DFT results

| crystal | symmetry | system | method | result | measured |
|---|---|---|---|---|---|
| Cs2PbZnO4 | I-4 | (100) surface | DFT (r2SCAN) | valence band maximum below the vacuum level 3.81 eV | - |
| La2Re2O7 | Cmc2_1 | - | hybrid DFT (HSE06) | magnetization M 0.00 μ_B/atom | - |
| wurtzite HgSe | P6_3mc | - | DFT (r2SCAN) | B0 50 GPa | HgSe (zincblende, F-43m): bulk modulus = 50 GPa |
| MgCo2Ge | P6_3/mmc | - | a learned potential, on a structure that the potential relaxed and DFT didn't | mean atomic volume of the structure optimised with a machine-learned potential and not with DFT 13.77 Å³ per atom; MLFF formation energy E_form of the MLFF-optimised structure without DFT re-optimisation -0.086 eV per atom; ML-potential decomposition energy (negative if stable, structure relaxed by the potential and not by DFT) 140 meV per atom | - |